DFT results

Formula	Case	Functional	Remark	Quadrupole coupling C_Q of ¹⁷O [MHz]
amorphous InGaZnO4 quenched at 270 K/ps	O atom (bonded to 2 Ga and 1 Zn at 1.83 to 1.97 Å), melt-quench model no. 4, without defects	HSE06 on r2SCAN geometries	such values missed their lab check; a learned potential made the glass	6.16